Simulation summary

bilayer of MoSSe (S-Mo-Se from the bottom) on MoSSe (Se-Mo-S from the bottom) in AbA AbA stacking, ε<sub>biaxial</sub> = +2%, registry given bottom first, anions in caps | HSE06-D3(BJ) on r2SCAN+rVV10 geometries (remark: not checked against measurements; sensitive to the layer spacing, which this method didn't relax) | relative energy with respect to AbA BcB stacking: 131.85 meV per unit cell